DFT results

formula, symmetry, observed, functional, result
sphalerite-type CdTe, -, "a = 6.477 Å (sphalerite, 298 K), density = 5.86 g/cm³ (300 K)", DFT (PBEsol), length of lattice vector a 6.502 Å; D_calc 5.800 g/cm3; average nearest-neighbor distance 2.815 Å; distance from cadmium to the closest atom in its first coordination shell 2.815 Å; distance from Cd to its farthest first-shell neighbor 2.815 Å
BaLiAs, "P-6m2, hexagonal", -, DFT (PBEsol), length of lattice vector a 4.481 Å; lattice parameter c 4.516 Å; D_calc 4.635 g/cm3; average nearest-neighbor distance 2.869 Å